optB86b-vdW run on WC-type RuB, Bi_Ru, 1 in 18 finished: density of states N(E) averaged over approximately EF ± 0.4 eV = 0.345 states/eV per atom
r2SCAN run on CrCo3 (space group P4/mmm), Zn_Co (next to 8 Co and 4 Cr), 1 in 24 (remark: doubtful) finished: density of states N(E) averaged over approximately EF ± 0.4 eV = 0.861 states/eV per atom, spin polarisation of the electronic states near the Fermi level = -38.18 %, cell spin magnetic moment = 37.83 Bohr magnetons, highest spin moment of any atom = 2.549 Bohr magnetons
r2SCAN+D3(BJ) run on MgInAl (space group I4mm), V_Al^0, 27-atom cell finished: density of states N(E) averaged over approximately EF ± 0.4 eV = 0.399 states/eV per atom
LDA run on Ti2GaC MAX phase (space group P63/mmc), In_Ti, 1 in 16 finished: density of states N(E) averaged over approximately EF ± 0.4 eV = 0.386 states/eV per atom
r2SCAN+rVV10 run on LaIrSb (space group P31m), Sb_Ir^0 (next to 6 La and 3 Sb), 27-atom cell finished: density of states N(E) averaged over approximately EF ± 0.4 eV = 0.441 states/eV per atom
optB88-vdW run on Hf2NbGe (space group P4/mmm), Hf_Ge^0, 32-atom cell finished: density of states N(E) averaged over approximately EF ± 0.4 eV = 0.795 states/eV per atom
AM05 run on Ta3Ti2VC6 (space group P-1), Nb_Ta (site 2 of 2), 1 in 6 finished: density of states N(E) averaged over approximately EF ± 0.4 eV = 0.353 states/eV per atom
PBEsol run on ErIr2Si2 (space group I4/mmm), Rh_Ir, 25% Rh finished: density of states N(E) averaged over approximately EF ± 0.4 eV = 1.186 states/eV per atom, spin polarisation of the electronic states near the Fermi level = -73.26 %, cell spin magnetic moment = 4.953 Bohr magnetons, highest spin moment of any atom = 2.543 Bohr magnetons
HSE12s run on Zr2Pd9Ge (space group P4/mmm), Ti substituting for Zr, 1 in 4 finished: density of states N(E) averaged over approximately EF ± 0.4 eV = 0.197 states/eV per atom
HSE06 run on Ca2LaIn9 (space group P4/mmm), Sr substituting for Ca, 1 in 4 finished: density of states N(E) averaged over approximately EF ± 0.4 eV = 0.435 states/eV per atom
r2SCAN run on TiWCoRu5Al4 (space group Pmm2) finished: density of states N(E) averaged over approximately EF ± 0.4 eV = 0.338 states/eV per atom, spin polarisation of the electronic states near the Fermi level = -8.08 %, highest spin moment of any atom = 0.585 Bohr magnetons, enthalpy of mixing ΔH_mix from the Pmmm end members TiWRu6Al4 and TiWCo6Al4 = 2.396 meV atom⁻¹
PBEsol run on Ba3CaIr2O9 (space group P-3m1) finished: density of states N(E) averaged over approximately EF ± 0.4 eV = 0.507 states/eV per atom, spin polarisation of the electronic states near the Fermi level = 3.60 %, highest spin moment of any atom = 0.645 Bohr magnetons